incorporated water (one molecule, as H2O or two hydroxyls) in low-density InGaZnO₄ glass (ρ = 5.24 g·cm⁻³), charge 0, as two hydroxyls, with O bonded to Zn at 1.99 Å, Zn at 2.04 Å, In at 2.25 Å, and O bonded to Zn at 2.02 Å, In at 2.18 Å by r2SCAN (remark: a learned potential made the glass) → highest local vibrational mode frequency of the defect (harmonic, frozen host) 3597 cm-1, average Bader effective charge of the O in question -1.27 e